DFT results

Crystal, Symmetry, Case, observed, Method, Remark, Result
TlNbO3, Fd-3m, (211) facet, -, r²SCAN, perhaps lowered by a distortion, surface energy 0.90 J/m²
CsRb2VTe4, P2_12_12_1, -, -, HSE, -, computed least direct gap 1.64 eV
Ba2YAg5S6, C2/m, -, -, r²SCAN, -, lattice thermal conductivity along c at 300 K by the Boltzmann equation in r2SCAN 0.51 W/(m K)
LiNbO2, R3m, temperature: 300, -, "Boltzmann equation in PET-MAD, on a structure that the potential relaxed and DFT didn't", -, share of the lattice thermal conductivity that is tunnelling between modes at 300 K by the Boltzmann equation in a learned potential 1.09 %; share of the heat-carrying phonons' scattering that is by four-phonon collisions at 300 K by the Boltzmann equation in a learned potential 19.1 %; free path beyond which half of the heat is carried at 300 K by the Boltzmann equation in a learned potential 21.7 nm; lattice thermal conductivity along a at 300 K by the Boltzmann equation in a learned potential 20.29 W/(m K); lattice thermal conductivity along b at 300 K by the Boltzmann equation in a learned potential 20.29 W/(m K); lattice thermal conductivity along c at 300 K by the Boltzmann equation in a learned potential 5.20 W/(m K)
As5Te4, P-3m1, -, -, vdW-DF-cx, -, volume 25.0 Å³ per atom
InAlTe2, P6_3mc, -, -, HSEsol, -, formation energy -0.43 eV per atom
Mo2B, Cmcm, -, -, r²SCAN, -, shear modulus 180 GPa; Young's modulus 449 GPa
HfTa7Ge8As7Se, P4mm, -, -, r²SCAN, -, shear modulus 99 GPa; Young's modulus 244 GPa
PmPt2B2C, P4/mmm, -, -, r²SCAN, -, spread of the superconducting gap over the Fermi surface in r2SCAN 70 %; coherence length without defects in r2SCAN 36 nm; London penetration depth without defects in r2SCAN 52 nm; product of λ and the phonons' mean square energy in r2SCAN 1500 meV²; logarithmic mean energy of the phonons that couple in r2SCAN 23.5 meV
AlSiP, P3m1, -, -, r²SCAN+rVV10, -, lattice thermal conductivity in its best direction at 300 K by the Boltzmann equation in r2SCAN 92.27 W/(m K)
K2NiF4-type Sr2MnO4, -, -, -, "PBEsol+U, on the structure from r²SCAN+U", -, electronic permittivity 6.31
Li5Tl2, R-3m, -, -, "r²SCAN, for the best-conducting or the mean polarisation", above a zero of ε1 at 2.78 eV that is too damped to count, energy of the lowest plasmon for the best-conducting or the mean polarisation 10.36 eV
Ca4CoHf6Ti5O27F, P1, -, -, r²SCAN+rVV10, -, bulk modulus 176 GPa
ZrO2-type SnO2, Pbca, -, SnO2 (P42/mnm): formation enthalpy -1.995 eV/atom (298 K), r²SCAN, -, formation energy -1.78 eV per atom
Cs4Mg7Sb14, P23, -, -, r²SCAN+rVV10, -, volume 35.0 Å³ per atom
CdZnSn2GeTe5, R3m, -, -, r²SCANh, -, computed least direct gap 1.25 eV; computed band gap with spin-orbit coupling 0.99 eV; density 5.93 g/cm³; energy above competing phases 43 meV/atom
Mg3Al2Sb4, C2/c, -, -, HSE, -, computed band gap 0.93 eV
CsRbHg2Cd4Te7, Cmm2, -, -, r²SCAN, -, formation energy -0.64 eV per atom
Ti2NbO6, C2/m, -, -, r²SCAN+U, -, shear modulus 109 GPa; Young's modulus 283 GPa
Zn2InPS2, Imm2, -, -, r²SCAN+rVV10, -, bulk modulus 74 GPa
IrGaSi, Aea2, "temperature: 900, bands: hse06, carriers: electrons, doping: 19", -, phonons at Γ and the response to a field (r²SCAN), -, "static permittivity, as AMSET was given it 34.2; polar phonon's effective energy 35 meV"
TiSn3O8, Immm, -, -, r²SCAN, -, formation energy -2.21 eV per atom
ErCoB2, Pnma, -, -, r²SCAN, -, volume 11.1 Å³ per atom
Ru2HfGe, Fm-3m, -, -, r²SCAN+rVV10, -, formation energy -0.71 eV per atom